Calculated properties

Task: estimate the rev-vdW-DF2 result for Ni2CrSe4 (#111).
Answer: E_form -0.3 eV atom⁻¹